Calculated properties

Compound & Symmetry & System & Theory & Remark & Result \\
\hline
Ca6Mg3Cu10Au2Ga9 & C2 & middle pair & vdW-DF2 & - & density of states within about 0.4 eV of the Fermi level 0.483 states/eV per atom \\
AuBi$_2$Te & #166 & neutral gold-on-bismuth antisite defect, 28-atom simulation cell & DFT-PBEsol & doubtful: it relaxed to a cell whose proportions differ from the given one's by over 8% & density of states within about 0.4 eV of the Fermi level 0.523 states/eV per atom \\
CoCuInBi & Pmn21 & - & DFT (r2SCAN) & - & density of states within about 0.4 eV of the Fermi level 0.609 states/eV per atom; shear modulus (Hill average) 39.79 GPa; Young's modulus (Hill average) 105.4 GPa; Poisson's ratio (Hill average) 0.324; longitudinal speed of sound in a polycrystal 3.823 km/s; transverse speed of sound in a polycrystal 1.951 km/s \\
Pt$_4$Zn$_3$Al & #69 & - & vdW-DF3-opt1 & - & density of states within about 0.4 eV of the Fermi level 0.228 states/eV per atom \\